First-principles data

Sn on In's site with added F near the interface of amorphous HfO2 on amorphous In2O3, 6.6 Å into the amorphous In2O3 from interface 1 by HISS (remark: one site in one model; the glass itself may hold the carrier; the passivant doesn't stay bonded at the defect; includes a wider rearrangement of the stack; involves a charge at which the stack's own anions bond to each other; the same calculation in HSE06 missed its lab check) => transition level above valence band of amorphous In2O3 (+2/0) 2.30 eV